First-principles data

Compound	Case	Theory	Remark	Result
a-In-Zn-O (cation ratio In:Zn = 5:1)	O atom (bonded to 3 In and 1 Zn; 3.90 Å from the defect) at an O vacancy holding two H (charge 0; as two H on metals; the missing O was bonded to 3 In; nearest metals In at 1.8 Å, In at 2.2 Å, In at 2.3 Å, In at 3.1 Å and In at 3.3 Å)	LAK on r²SCAN geometries	such values missed their lab check; a learned potential made the glass; includes a lasting rearrangement of the glass	quadrupole coupling C_Q of ¹⁷O -3.92 MHz
amorphous In-Ga oxide (In:Ga = 2:1)	O atom (bonded to 2 In and 1 Ga at 1.88 to 2.55 Å), defect-free, quenched sample 8	r²SCAN with semicore states	such values missed their lab check; a learned potential made the glass	quadrupole coupling C_Q of ¹⁷O -5.07 MHz
amorphous oxide with a metal composition of In:Ga:Zn = 2:1:3	O atom (bonded to 3 In and 1 Zn at 1.91 to 2.22 Å), defect-free, quenched sample 4	r²SCAN with semicore states	such values missed their lab check; a learned potential made the glass	quadrupole coupling C_Q of ¹⁷O 1.87 MHz
amorphous In-Ga-Zn oxide (In:Ga:Zn = 2:1:2)	O atom (bonded to 1 In and 2 Zn; 3.53 Å from the defect) at an O vacancy holding one H (charge -1; as H on metal; the missing O was bonded to 1 In, 1 Ga and 1 Zn; nearest metals Ga at 1.5 Å, Zn at 1.9 Å, In at 2.0 Å, Zn at 3.4 Å and Zn at 3.7 Å)	r2SCAN	such values missed their lab check; a learned potential made the glass; it may ionize in a larger cell; metals trap two of the electrons, and in HSE06 such forms are almost never as stable as charge +1	quadrupole coupling C_Q of ¹⁷O 4.71 MHz; field-gradient asymmetry η 0.37